Computed values

* an extra Ir atom in amorphous TiSi2O6, mean over cells' lowest sites: HSE06 on r²SCAN geometries (remark: not checked against measurements; a learned potential made the glass) transition level ε(+3/+2) measured from the VBM 1.59 eV, transition level ε(+2/+1) measured from the VBM 2.26 eV, transition level ε(+1/0) measured from the VBM 3.16 eV, transition level ε(0/−1) measured from the VBM 3.87 eV
* InGaZnO₄ (indium gallium zinc oxide) in #10, (Va_{Ga} + Zn_{Ga}) complex, ordered cation arrangement, net magnetization 3 μB (q = +1), 2 μB (q = 0), local-minimum rather than ground-state structure for q = +1: HSE06 hybrid DFT (remark: the same atoms are lower as another defect) transition level ε(+1/0) measured from the VBM 0.44 eV, transition level ε(+1/0) measured down from the CBM 2.58 eV
* GaAl₇N₈ (gallium aluminum nitride) in #8, Pb_{Al}, atomically ordered alloy, substitution at the 2a Wyckoff site, 4 neighbouring N atoms, average site–N distance 1.90 Å: G₀W₀@r²SCAN + r²SCAN relaxation energies (remark: spin-orbit coupling matters here, and is left out; the host's gap may be too narrow; not converged with the cell's size; not checked against measurements) transition level ε(+1/0) measured from the VBM 3.60 eV, transition level ε(0/−1) measured from the VBM 3.83 eV
* Zn₂SnO₄ (zinc tin oxide) in #91, Y_{Sn}: DD-RSH-CAM (remark: the host's gap may be too wide; this method missed its lab check) transition level ε(+1/−1) measured from the VBM 1.89 eV, transition level ε(+1/−1) measured down from the CBM 2.88 eV